First-principles data

Crystal & Space group & Case & Functional & Remark & Result \\
\hline
monoclinic HfO₂ & P2₁/c & (N_O + N_O) complex, at O sites with 3 Hf neighbors (average 2.08 Å) and 3 Hf neighbors (average 2.08 Å), spin moment 2 μB in the +2 charge state and 1 μB in the +1 charge state & hybrid DFT (HSE06) & the spin is unsure; the host also self-traps holes; such energies were too low in their lab check & vertical emission energy for radiative hole capture at charge state +1 1.24 eV; E_opt (vertical), hole photoionization to the valence band from charge +2 3.76 eV \\
4H-SiC & - & (Mg_Si + Si_C) complex, on the quasi-cubic site of C and the quasi-cubic site of Si, net spin 0 μB at charge 0 and 1 μB at charge -1 & DFT (r2SCAN) & such energies were too low in their lab check & vertical transition energy for radiative electron capture, initial charge state 0 1.15 eV; optical ionization energy (vertical) for electron detrapping from charge -1 1.78 eV; vertical emission energy for radiative hole capture at charge state -1 0.83 eV; E_opt (vertical), hole photoionization to the valence band from charge 0 1.46 eV \\
monoclinic ZrO₂ & P2₁/c & As_O, 4-fold Zr-coordinated O site, mean distance 2.21 Å, total magnetic moment 1 μB for q = +4 and 0 μB for q = +3 & hybrid DFT (HSE06) & it has rearranged away from the named sites; one charge is never the lowest (negative U); such energies were too low in their lab check & vertical transition energy for radiative electron capture, initial charge state +4 2.75 eV; optical ionization energy (vertical) for electron detrapping from charge +3 4.48 eV \\
wurtzite GaN & P63mc & F on N's site next to Mn on Ga's site, net spin 4 μB at charge +2 and 5 μB at charge +1 & DD-r2SCAN & such values missed their lab check & vertical transition energy for radiative electron capture, initial charge state +2 2.04 eV; optical ionization energy (vertical) for electron detrapping from charge +1 3.50 eV; vertical emission energy for radiative hole capture at charge state +1 0.19 eV; E_opt (vertical), hole photoionization to the valence band from charge +2 1.65 eV \\
ordered Hf₀.₅Zr₀.₅O₂ & Pc & N_O, O site, CN = 2 Hf + 1 Zr, ⟨d⟩ = 2.11 Å, M = 1 μB (q = +2) and 0 μB (q = +1), metastable geometry for q = +1 & DD-r2SCAN & such values missed their lab check & vertical transition energy for radiative electron capture, initial charge state +2 2.51 eV; optical ionization energy (vertical) for electron detrapping from charge +1 5.06 eV \\
c-Si & - & (N_Si + Oᵢ) complex, M_tot = 0 μ_B at q = +1, M_tot = 1 μ_B at q = 0 & DD-r2SCAN & such values missed their lab check & vertical transition energy for radiative electron capture, initial charge state +1 0.36 eV; E_opt (vertical), hole photoionization to the valence band from charge +1 0.78 eV \\